r2SCAN+rVV10 predicts that CaSrSi in #62 has a magnetic moment of 0.00 μB per atom.